Calculated properties

TmCuW2O8 [P-1], temperature: 1200
functional: PET-OMat corrected by r²SCAN
thermal expansion anisotropy (α_max − α_min along the cell axes) from 300 K to 1200 K in MD with a DFT-corrected potential: 14.9 ×10⁻⁶ K⁻¹
magnitude of the mean CLTE, 300 K to 1200 K: 7.0 ×10⁻⁶ K⁻¹

TaBO4 [I41/amd], temperature: 1200
functional: PET-MAD corrected by r²SCAN
thermal expansion anisotropy (α_max − α_min along the cell axes) from 300 K to 1200 K in MD with a DFT-corrected potential: 1.2 ×10⁻⁶ K⁻¹
magnitude of the mean CLTE, 300 K to 1200 K: 6.3 ×10⁻⁶ K⁻¹